| compound | case | method | remark | reaction barrier measured from the adsorbed reactant [eV] | Ea,rev (from separately adsorbed products) [eV] | apparent activation energy relative to the gas-phase reactant [eV] | ETS(covered) − ETS(clean), both relative to the gas phase [eV] |
|---|---|---|---|---|---|---|---|
| HI* → H* + I* on tetragonal WSi2(112), Si termination, I precoverage 6.4 nm⁻² | lateral cell area: 1.24 nm² | rev-vdW-DF2 | this method missed its lab check on clean surfaces' barriers; the surface itself rearranges | 0.59 | 1.51 | 0.31 | 0.65 |